First-principles data

rhombohedral Ca₃NdTbTe₂Se₃ (R3m, rhombohedral) by r²SCAN+rVV10 -> shear modulus 33 GPa, Young's modulus 83 GPa
monoclinic Ba₂Ni₂Cu (Cm, monoclinic) by r2SCAN -> shear modulus 11 GPa, Young's modulus 28 GPa
ZnGa2SnAs4 (I-4) by r²SCAN+rVV10 -> shear modulus 41 GPa, Young's modulus 104 GPa
rhombohedral FeCrF₆ (R-3, rhombohedral) by r²SCAN+U -> shear modulus 43 GPa, Young's modulus 92 GPa